{"formula": "CoNi", "sg": "Pmma, orthorhombic", "expt.": "CoNi (Fm-3m): ordered moment = 1.8 μB (for Co, neutron diffraction)", "xc": "HSE06 hybrid DFT", "DOS within ~0.2 eV of E_F [states/eV per atom]": 0.408, "spin polarization near the Fermi level [%]": -51.17, "maximum site-projected spin moment [μB]": 2.158}
{"formula": "Zr₂Co₃Ni", "sg": "R3̄m, rhombohedral", "case": "+0.75% (101̄0) biaxial strain", "xc": "mBEEF", "DOS within ~0.2 eV of E_F [states/eV per atom]": 1.237}